- NbInS₂ (P-6m2, #187): DFT-r2SCAN density 5.41 g/cm^3, decomposition energy (negative if stable) -17 meV per atom, cohesive energy of the solid 4.73 eV/atom, N(E_F) 0.38 per eV per atom
- RuNiLu (Imma, #74): DFT-r2SCAN density 11.80 g/cm^3, decomposition energy (negative if stable) 5 meV per atom, cohesive energy of the solid 5.52 eV/atom, N(E_F) 0.87 per eV per atom